Calculated properties

formula	symmetry	case	theory	remark	result
CrMo8	I4/mmm	+2% biaxial strain in the (001) plane	DFT (LDA)	-	DOS near EF (about ±0.2 eV) 0.689 states/eV per atom
In2B3As3Sb2	Imm2	-	DFT (LDA)	-	DOS near EF (about ±0.2 eV) 0.409 states/eV per atom
Ti2Co3Al	P4/mmm	-	DFT (r2SCAN)	-	DOS near EF (about ±0.2 eV) 0.385 states/eV per atom; spin polarisation near the Fermi level 79.33 %; largest local magnetic moment (spin contribution) 1.338 Bohr magnetons
Sb2SrTi	R-3m	-	DFT (PBEsol)	-	DOS near EF (about ±0.2 eV) 0.389 states/eV per atom; average Fermi velocity 4.241 10⁵ m/s
FeNi6Pd	P-6m2	-	DFT (r2SCAN)	-	DOS near EF (about ±0.2 eV) 1.187 states/eV per atom; spin polarisation near the Fermi level -76.07 %; largest local magnetic moment (spin contribution) 3.202 Bohr magnetons
Y3ZrRh4	P4/mmm	+1% biaxial strain in the (001) plane	DFT (PBEsol)	doubtful: the k-mesh, or the interpolation on it, may be too coarse	DOS near EF (about ±0.2 eV) 0.574 states/eV per atom
infinite-layer NiO2Y	-	-	mBEEF	-	DOS near EF (about ±0.2 eV) 0.135 states/eV per atom; spin polarisation near the Fermi level 33.70 %
FeNbO3	R-3c	-	DFT (r2SCAN)	-	DOS near EF (about ±0.2 eV) 0.592 states/eV per atom; spin polarisation near the Fermi level -99.90 %; largest local magnetic moment (spin contribution) 3.432 Bohr magnetons
FeGeIr2	Fm-3m	-	EV93	-	DOS near EF (about ±0.2 eV) 1.274 states/eV per atom; average Fermi velocity 2.112 10⁵ m/s; spin polarisation near the Fermi level -61.81 %; largest local magnetic moment (spin contribution) 2.990 Bohr magnetons
Ni2SnY2	Immm	-	DFT (LDA)	-	DOS near EF (about ±0.2 eV) 0.736 states/eV per atom
fluorite-type Al2Pt	Fm-3m	-	DFT (PBEsol)	-	DOS near EF (about ±0.2 eV) 0.392 states/eV per atom; average Fermi velocity 9.994 10⁵ m/s
CoPd2Zn	P4mm	-	hybrid DFT (HSE06)	-	DOS near EF (about ±0.2 eV) 0.394 states/eV per atom; spin polarisation near the Fermi level -41.06 %; largest local magnetic moment (spin contribution) 2.246 Bohr magnetons
BInP2	P3m1	+1.5% biaxial strain in the (0001) plane	DFT (r2SCAN)	-	DOS near EF (about ±0.2 eV) 0.067 states/eV per atom; elastic strain energy 4.004 meV/atom; mean in-plane stress (negative in compression) 2.502 GPa
GeSi4C	Imm2	+2.4% uniaxial strain along [010]	DFT (r2SCAN)	-	DOS near EF (about ±0.2 eV) 0.016 states/eV per atom; elastic strain energy 6.671 meV/atom; uniaxial stress (+ tensile, − compressive) 5.173 GPa
BaCoEr2O5	Immm	-	DFT (PBEsol)	-	DOS near EF (about ±0.2 eV) 1.163 states/eV per atom; spin polarisation near the Fermi level -93.20 %; largest local magnetic moment (spin contribution) 2.754 Bohr magnetons
AgNi4SbSn2	I4/mmm	on the lattice of Ni4InSn2Sb	DFT (r2SCAN)	-	DOS near EF (about ±0.2 eV) 0.668 states/eV per atom